First-principles data

Crystal; Space group; Functional; Enthalpy of formation [eV atom⁻¹]
Y3Pd7Au2; R-3m; DFT-r2SCAN; -0.73
monoclinic ordered Hf₂.₅Zr₀.₅C₂; #12; DFT-r2SCAN; -0.85
MnNi14Ir; Amm2; DFT-r2SCAN; -0.02
YPdAg2; I4/mmm; DFT-r2SCAN; -0.48